{"formula": "β-Ga2O3", "case": "-1.5% biaxial strain in the (010) plane", "observed": "unstrained Ga2O3 (β, C2/m): smallest direct gap 4.9 eV (ARPES)", "xc": "DFT (r2SCAN)", "calculated lowest direct bandgap [eV]": 3.069}
{"formula": "Ca2NI", "sg": "P6_3/mmc", "case": "+3% biaxial strain in the (10-10) plane", "xc": "hybrid DFT (HSE06)", "calculated lowest direct bandgap [eV]": 3.159}
{"formula": "27R-SiC", "case": "+1.5% uniaxial strain along [1-100]", "observed": "unstrained SiC (3C, F-43m): smallest direct gap 6.0 eV (298 K)", "xc": "mBJ", "calculated lowest direct bandgap [eV]": 4.130}
{"formula": "NaLiBe2Sb2", "sg": "P-3m1", "case": "+3.6% uniaxial strain along [11-20], other dimensions held", "xc": "hybrid DFT (HSE06)", "calculated lowest direct bandgap [eV]": 1.940, "elastic strain energy [meV/atom]": 9.745, "tension-positive uniaxial stress [GPa]": 4.141}